{"formula": "Be2ZrYSi2", "sg": "P-3m1", "xc": "DFT (r2SCAN)", "average energy of a set of vacancies [eV]": 2.71}
{"formula": "ThCr2Si2-type Ir2LaSi2", "xc": "DFT (r2SCAN)", "average energy of a set of vacancies [eV]": 1.95}
{"formula": "ZnY5Sb3", "sg": "P6_3/mcm", "xc": "r2SCAN+rVV10", "average energy of a set of vacancies [eV]": 0.98}
{"formula": "Al2Ac", "sg": "P6/mmm", "xc": "DFT (r2SCAN)", "average energy of a set of vacancies [eV]": 2.28}
{"formula": "Y5Si4", "sg": "Pnma", "xc": "DFT (r2SCAN)", "average energy of a set of vacancies [eV]": 1.21}
{"formula": "AlZn2CuNb2", "sg": "C2/m", "xc": "DFT-PBEsol", "average energy of a set of vacancies [eV]": 2.34}
{"formula": "OsV4", "sg": "P4_2/mmc", "xc": "DFT (r2SCAN)", "average energy of a set of vacancies [eV]": 2.99}
{"formula": "IrThGe", "sg": "P6_3/mmc", "xc": "DFT (r2SCAN)", "average energy of a set of vacancies [eV]": 1.91}
{"formula": "PtEr", "sg": "Pnma", "xc": "DFT (r2SCAN)", "average energy of a set of vacancies [eV]": 1.96}
{"formula": "TiGe", "sg": "Fm-3m", "xc": "DFT (r2SCAN)", "average energy of a set of vacancies [eV]": 2.33}
{"formula": "ZrTc2", "sg": "Fd-3m", "xc": "DFT (r2SCAN)", "average energy of a set of vacancies [eV]": 2.47}
{"formula": "ZrYGe2", "sg": "Pbcm", "xc": "r2SCAN+rVV10", "average energy of a set of vacancies [eV]": 2.08}
{"formula": "Cu4MgSc5", "sg": "P4/m", "xc": "DFT (r2SCAN)", "average energy of a set of vacancies [eV]": 1.19}
{"formula": "Al5Co4Si", "sg": "C2/m", "xc": "DFT (r2SCAN)", "average energy of a set of vacancies [eV]": 1.42}
{"formula": "Co3FeMn4", "sg": "Immm", "xc": "DFT (r2SCAN)", "average energy of a set of vacancies [eV]": 1.89}
{"formula": "AlGaSr2", "sg": "P6_3/mmc", "xc": "r2SCAN+rVV10", "average energy of a set of vacancies [eV]": 1.87}
{"formula": "Al2NbTi", "sg": "I4/mmm", "xc": "DFT (r2SCAN)", "average energy of a set of vacancies [eV]": 2.11}
{"formula": "Be2HfYSi2", "sg": "P-3m1", "xc": "DFT (r2SCAN)", "average energy of a set of vacancies [eV]": 2.63}
{"formula": "Al6CrMo2VSi2", "sg": "P1", "xc": "DFT (r2SCAN)", "average energy of a set of vacancies [eV]": 2.09}
{"formula": "Ir2Ru3V", "sg": "Cmcm", "xc": "DFT (r2SCAN)", "average energy of a set of vacancies [eV]": 2.61}
{"formula": "Sc2Fe3Co", "sg": "R-3m", "xc": "DFT (r2SCAN)", "average energy of a set of vacancies [eV]": 3.01}
{"formula": "Cu4MgSc", "sg": "F-43m", "xc": "DFT (r2SCAN)", "average energy of a set of vacancies [eV]": 1.38}
{"formula": "Ti2Ge3Si", "sg": "Pmma", "xc": "DFT (r2SCAN)", "average energy of a set of vacancies [eV]": 0.56}
{"formula": "Mo3Sc2Si4", "sg": "Pnma", "xc": "DFT (r2SCAN)", "average energy of a set of vacancies [eV]": 2.18}